- HfCp(NMe2)3 adsorbed on amorphous InGaZnO4 with 6.9 OH per nm², coverage 0.86 per nm², intact: HSE06-D3//r2SCAN+rVV10 (remark: not checked against measurements; one small patch, and a learned potential made the glass; the surface is metastable, as it has a lower form) binding energy to the surface (negative if bound) -2.47 eV